[DFT-PBEsol] tungsten (W) [Im-3m, cubic], antimony atoms randomly occupying tungsten lattice sites, concentration of 12.0 per 100 host sites: typical Sb–Sb nearest-neighbor distance = 3.11 Å, typical distance d(Sb–W) to the closest W atom = 2.73 Å, typical W–W nearest-neighbor distance = 2.68 Å
[DFT-PBEsol] Cu [Fm-3m], randomly placed Sb atoms on Cu sites, 2.9 per 100 lattice sites: typical Sb–Sb nearest-neighbor distance = 4.01 Å, typical distance d(Sb–Cu) to the closest Cu atom = 2.57 Å, typical Cu–Cu nearest-neighbor distance = 2.49 Å